Q: What does r²SCAN ΔSCF on r²SCAN+rVV10 geometries give for a surface O atom (bonded to 2 La, and to Hf of the adsorbate; 0.9 Å above the adsorbate-free surface's top heavy atom) beside the adsorbed product of the step HfCl4 → HfCl3* + Cl* on pristine (0001) facet of hexagonal-phase La₂O₃ (θ = 0.83 nm⁻²) (remark: its lab check passed, but had no case like this; the substrate's O line converged slowly; the product may have lower forms)?
A: The initial-state contribution to the substrate-referenced oxygen 1s binding-energy shift is 0.91 eV.

Q: What does r²SCAN ΔSCF on r²SCAN+rVV10 geometries give for an O atom (bonded to O and Si of the surface) of adsorbed atomic O on α-cristobalite SiO2(101) with 4.9 single silanols per nm² (coverage 0.61 per nm²) (remark: its lab check passed, but had no case like this; at best metastable, as a reacted form is lower; a bond of the surface opens)?
A: The initial-state contribution to the substrate-referenced oxygen 1s binding-energy shift is 1.24 eV.

Task: estimate the r²SCAN ΔSCF on r²SCAN+rVV10 geometries result for an O atom (bonded to H and O, and to Al of the surface) of intact adsorbed H2O2 on clean AlN(101̄0) slab (θ = 1.08 nm⁻²) (remark: not checked against measurements; at best metastable, as a reacted form is lower).
Answer: initial-state part of the O 1s shift (relative to O bonded to H and O in gaseous H2O2) 1.66 eV

Q: What does r²SCAN ΔSCF on r²SCAN+rVV10 geometries give for an O atom (bonded to O, and to O of the surface) of intact adsorbed O3 on amorphous InGaZnO₄ with a surface OH density of 6.9 nm⁻² (θ = 0.86 nm⁻²) (remark: its lab check passed, but had no case like this; one small patch, and a learned potential made the glass; the surface is metastable, as it has a lower form; a bond of the surface opens)?
A: The initial-state contribution to the substrate-referenced oxygen 1s binding-energy shift is 4.05 eV.

Q: What does r²SCAN ΔSCF on r²SCAN+rVV10 geometries give for an O atom (in CO; bonded to C) of reacted CO (inserted into a surface Si-Si bond) on Si(100)-(2×1) with two H atoms per dimer, one at each end (θ = 0.85 nm⁻²) (remark: not checked against measurements; other products may be lower)?
A: The O 1s CLS in the initial-state approximation, relative to O bonded to C in isolated CO molecules is -2.35 eV.

Task: estimate the r²SCAN ΔSCF on r²SCAN+rVV10 geometries result for an O atom (in ClMoO2; bonded to Mo) of reacted MoO2Cl2 (split into ClMoO2 (on F, O and Zn) and Cl (on Zn)) on fluorinated wurtzite ZnO(10-10), with 11.9 F per nm² (θ = 0.75 nm⁻²) (remark: not checked against measurements; the surface is metastable, as it has a lower form; other products may be lower).
Answer: O 1s CLS in the initial-state approximation, relative to O bonded to Mo in isolated MoO₂Cl₂ molecules 0.91 eV

Task: estimate the r²SCAN ΔSCF on r²SCAN+rVV10 geometries result for a surface O atom (bonded to H, O and Zr; donating an H bond to F; 0.2 Å above the adsorbate-free surface's top heavy atom) beside reacted F2 (split into 2 × F (on Zr)) on hydroxyl-covered monoclinic ZrO₂(1̄11) with a bridging OH density of 4.5 × 10¹⁴ cm⁻² (θ = 0.75 nm⁻²) (remark: its lab check passed, but had no case like this; other products may be lower).
Answer: initial-state contribution to the substrate-referenced oxygen 1s binding-energy shift 3.07 eV

Q: What does PBEsol ΔSCF on HSE06 geometries give for an O atom (bonded to 2 Si at 1.64 Å with an angle of 128°; 3.6 Å from the defect's centre; 3.1 Å into the amorphous SiO2 from the interface) at a Si dangling bond (backed by three O) (charge 0; spin moment 1 μB; 3.5 Å into the amorphous SiO2 from the interface) in a stack of SiO₂/Si(110) stack (structure 2) (remark: atoms' shifts narrowly missed their lab check; one small model of the interface)?
A: The initial-state O 1s CLS vs. the mean line of the defect-free a-SiO₂ interior is 0.07 eV and the O 1s binding energy shift arising from final-state effects, relative to the average line inside the amorphous SiO₂ in the absence of the defect is -0.21 eV.

Q: What does r²SCAN ΔSCF on r²SCAN+rVV10 geometries give for an O atom (in ClMoO2; bonded to Mo, and to In of the surface; one of 2 alike) of the adsorbed product of the step MoO2Cl2 → MoO2Cl* + Cl* on clean InP(110) slab (θ = 0.68 nm⁻²) (remark: not checked against measurements; the product may have lower forms)?
A: The O 1s CLS in the initial-state approximation, relative to O bonded to Mo in isolated MoO₂Cl₂ molecules is 0.08 eV.

Task: estimate the PBEsol ΔSCF on HSE06 geometries result for an O atom (bonded to 2 Si at 1.62 Å with an angle of 166°; 2.3 Å from the defect's centre; 1.8 Å into the amorphous SiO2 from the interface at the C face (000-1) of 4H-SiC) at interstitial H (charge 0; spin moment 1 μB; 0.3 Å into the amorphous SiO2 from the interface at the C face (000-1) of 4H-SiC) in a stack of SiO₂ on the polar planes of SiC (4H polytype) (remark: atoms' shifts narrowly missed their lab check; one small model of the interface).
Answer: initial-state contribution to the O 1s core-level shift relative to the same atom without the defect 0.07 eV and O 1s ΔBE, final-state part (with defect minus without, same atom) -0.03 eV

Task: estimate the r²SCAN ΔSCF on r²SCAN+rVV10 geometries result for an O atom (in C2F3O2; bonded to C; accepting an H bond from O) of reacted CF3COOH (split into C2F3O2 (on Al) and H (on O)) on clean (0001)-oriented α-Al₂O₃ surface (θ = 0.73 nm⁻²) (remark: not checked against measurements; other products may be lower).
Answer: O 1s CLS in the initial-state approximation, relative to O bonded to C in isolated CF₃COOH molecules -0.67 eV

Q: What does r²SCAN ΔSCF on r²SCAN+rVV10 geometries give for an O atom (bonded to H and C) of intact adsorbed acetic acid on bare Ge(100) slab with p(2×2) dimer buckling (θ = 0.78 nm⁻²) (remark: not checked against measurements)?
A: The initial-state part of the O 1s shift (relative to O bonded to H and C in gaseous AcOH) is 1.47 eV.

Q: What does PBEsol ΔSCF on HSE06 geometries give for an O atom (bonded to 3 Al at 1.78 to 2.00 Å; 6.4 Å from the defect's centre; 5.0 Å into the amorphous Al2O3 from the interface at the Ga face (0001) of Al0.25Ga0.75N) at an O vacancy (charge +1; spin moment 1 μB; 3.2 Å into the amorphous Al2O3 from the interface at the N face (000-1) of Al0.25Ga0.75N) in a stack of Al₂O₃ on (0001) Al₀.₂₅Ga₀.₇₅N (remark: atoms' shifts narrowly missed their lab check; one small model of the interface; the glass has partly ordered)?
A: The initial-state O 1s CLS vs. the mean line of the defect-free a-Al₂O₃ interior is -0.11 eV and the O 1s binding energy shift arising from final-state effects, relative to the average line inside the amorphous Al₂O₃ in the absence of the defect is 0.00 eV.

Q: What does PBEsol ΔSCF on HSE06 geometries give for an O atom (bonded to 2 Si at 1.61 Å with an angle of 149°; 3.2 Å from the defect's centre; 0.8 Å into the amorphous SiO2 from the interface) at a Si dangling bond (backed by two Si and one Ge, a model of the Pb1 centre) (charge 0; spin moment 1 μB; 1.0 Å into the Si0.75Ge0.25 from the interface) in a stack of SiO2 on Si0.75Ge0.25(001) strained to Si (remark: atoms' shifts narrowly missed their lab check; one small model of the interface; the alloy is an ordered stand-in)?
A: The initial-state O 1s CLS vs. the mean line of the defect-free a-SiO₂ interior is -0.01 eV and the O 1s binding energy shift arising from final-state effects, relative to the average line inside the amorphous SiO₂ in the absence of the defect is -0.70 eV.

Task: estimate the r²SCAN ΔSCF on r²SCAN+rVV10 geometries result for a surface O atom (bonded to 2 Hf, and to C of the adsorbate; 0.6 Å below the adsorbate-free surface's top heavy atom) beside intact adsorbed CoCp(CO)2 on hydroxylated monoclinic HfO₂ (1̄11) facet with 2.3 terminal OH and 2.3 μ-OH groups per nm² (θ = 0.76 nm⁻²) (remark: its lab check passed, but had no case like this; a bond of the surface opens).
Answer: initial-state contribution to the substrate-referenced oxygen 1s binding-energy shift 1.11 eV

Task: estimate the r²SCAN ΔSCF on r²SCAN+rVV10 geometries result for a surface O atom (bonded to H, and to O of the adsorbate; donating an H bond to O; 1.4 Å above the adsorbate-free surface's top heavy atom) beside reacted atomic O (turned into HO2 (with OH from the slab, on Mg)) on hydroxylated MgO(111) substrate with 13.1 × 10¹⁴ bridging OH groups/cm² (θ = 1.09 nm⁻²) (remark: other products may be lower).
Answer: initial-state contribution to the substrate-referenced oxygen 1s binding-energy shift 3.70 eV

Q: What does r²SCAN ΔSCF on r²SCAN+rVV10 geometries give for an O atom (in O2; bonded to O, and to N of the surface) of reacted O3 (split into O (on Si) and O2 (on N and Si)) on bare (0001)-oriented β-Si₃N₄ surface (θ = 0.67 nm⁻²) (remark: not checked against measurements; the surface is metastable, as it has a lower form; other products may be lower)?
A: The O 1s BE shift due to initial-state effects (reference: O attached to one O in an isolated O₃ molecule) is 0.35 eV.

Q: What does PBEsol ΔSCF on HSE06 geometries give for an O atom (bonded to 2 In at 1.97 to 2.01 Å and 1 Zn at 1.98 Å; 3.7 Å from the defect's centre; 1.0 Å into the amorphous InGaZnO4 from the interface) at an O vacancy with added H (charge +2; spin moment 1 μB; 1.4 Å into the amorphous InGaZnO4 from the interface) in a stack of amorphous SiO2 on amorphous InGaZnO4 (remark: atoms' shifts narrowly missed their lab check; one small model of the interface; includes a wider rearrangement of the stack; atoms move off their sites; the passivant doesn't stay bonded at the defect)?
A: The initial-state O 1s CLS vs. the mean line of the defect-free a-InGaZnO₄ interior is 0.00 eV and the O 1s binding energy shift arising from final-state effects, relative to the average line inside the amorphous InGaZnO₄ in the absence of the defect is 0.17 eV.

Task: estimate the PBEsol ΔSCF on HSE06 geometries result for an O atom (bonded to 1 Si at 1.64 Å and 2 Hf at 2.15 to 2.19 Å; 2.4 Å from the defect's centre; 0.2 Å into the amorphous SiO2 from the interface) at an O vacancy (charge -1; spin moment 1 μB; 0.5 Å into the monoclinic HfO2 from the interface) in a stack of monoclinic HfO2(001) on amorphous SiO2 (remark: atoms' shifts narrowly missed their lab check; one small model of the interface).
Answer: initial-state contribution to the O 1s core-level shift relative to the same atom without the defect -0.32 eV and O 1s ΔBE, final-state part (with defect minus without, same atom) -0.12 eV

Q: What does r²SCAN ΔSCF give for an Al_In-C_O pair in cubic indium sesquioxide (charge +2, on the In site with 6 O at 2.13 to 2.23 Å, atom: O with 1 C at 1.29 Å and 2 In at 2.26 to 2.40 Å, 1.3 Å from the defect) (remark: such values missed their lab check)?
A: The initial-state contribution to the O 1s core-level shift relative to the perfect crystal is 2.59 eV.

Q: What does r²SCAN ΔSCF on r²SCAN+rVV10 geometries give for an O atom (in HO2; bonded to O, and to Si of the surface; accepting an H bond from O) of reacted O3 (split into OH (with H from the slab, on Si) and HO2 (with H from the slab, on Si)) on 4H-SiC(0001) slab with one H atom bonded to each top-layer Si atom (θ = 1.02 nm⁻²) (remark: not checked against measurements; other products may be lower)?
A: The initial-state part of the O 1s shift (relative to O bonded to 2 O in gaseous O3) is -6.12 eV.

Task: estimate the r²SCAN ΔSCF on r²SCAN+rVV10 geometries result for an O atom (in C9H21O6Ti; bonded to H and O; donating an H bond to O) of the adsorbed product of the step O-Ti(OiPr)3* + O3 → O-Ti(OiPr)2(OCMe2-OOOH)* (earlier: Ti(OiPr)4 binds at O-H and loses OiPr as iPrOH) on hydroxylated anatase TiO₂(001) surface (4.7 terminal OH/nm²) (θ = 0.78 nm⁻²) (remark: its lab check passed, but had no case like this; the real surface's full reconstruction is left out; the product may have lower forms).
Answer: initial-state contribution to the substrate-referenced oxygen 1s binding-energy shift 1.48 eV

Q: What does r²SCAN ΔSCF on r²SCAN+rVV10 geometries give for an O atom (in ClMoO2; bonded to Mo) of the adsorbed product of the step N-H* + MoO2Cl2 → N-MoO2Cl* + HCl on GaN(10-10), with one NH2 on each top Ga and one H on each top N (coverage 1.01 per nm²) (remark: not checked against measurements; the product may have lower forms)?
A: The O 1s CLS in the initial-state approximation, relative to O bonded to Mo in isolated MoO₂Cl₂ molecules is -2.15 eV.

Q: What does r²SCAN ΔSCF on r²SCAN+rVV10 geometries give for an O atom (bonded to Ru) of intact adsorbed RuO4 on uncovered (110) face of tungsten (θ = 0.88 nm⁻²) (remark: not checked against measurements; partly dissociated, with a bond stretched by over 18%; at best metastable, as a reacted form is lower)?
A: The ΔBE_initial(O 1s) vs. O bonded to Ru in RuO₄(g), with Φ of the adsorbate-free surface added is -0.78 eV.

Q: What does r²SCAN ΔSCF on r²SCAN+rVV10 geometries give for an O atom (bonded to C and Si) of intact adsorbed Si(OEt)4 on bare NiAl(110) (coverage 1.08 per nm²) (remark: not checked against measurements; partly dissociated, with a bond stretched by over 18%)?
A: The initial-state part of the O 1s shift (relative to O bonded to C and Si in gaseous Si(OEt)4, after adding the adsorbate-free surface's work function) is 1.24 eV.

Q: What does r²SCAN ΔSCF on r²SCAN+rVV10 geometries give for an O atom (bonded to C and Si) of intact adsorbed Si(OEt)4 on adsorbate-free CoSi₂(111) cut to expose an intact Si-Co-Si sandwich layer (θ = 0.91 nm⁻²) (remark: not checked against measurements)?
A: The initial-state part of the O 1s shift (relative to O bonded to C and Si in gaseous Si(OEt)4, after adding the adsorbate-free surface's work function) is 1.79 eV.

Q: What does r²SCAN ΔSCF on r²SCAN+rVV10 geometries give for an O atom (bonded to C and Si, and to Ru of the surface; one of 3 alike) of intact adsorbed Si(OEt)4 on bare Ru(0001) (coverage 0.99 per nm²) (remark: not checked against measurements)?
A: The initial-state part of the O 1s shift (relative to O bonded to C and Si in gaseous Si(OEt)4, after adding the adsorbate-free surface's work function) is 3.09 eV.

Task: estimate the PBEsol ΔSCF on HSE06 geometries result for an O atom (bonded to 2 Si at 1.63 to 1.67 Å with an angle of 130°; 3.3 Å from the defect's centre; 1.1 Å into the amorphous SiO2 from the Si/SiO2 interface at the channel's lower face) at a Si dangling bond (backed by three Si) (charge 0; spin moment 1 μB; 0.6 Å into the Si from the Si/SiO2 interface at the channel's lower face) in a stack of HfO2/SiO2 on Si(001) (model 2) (remark: atoms' shifts narrowly missed their lab check; one small model of the interface).
Answer: initial-state contribution to the O 1s core-level shift relative to the same atom without the defect -0.01 eV and O 1s ΔBE, final-state part (with defect minus without, same atom) -0.04 eV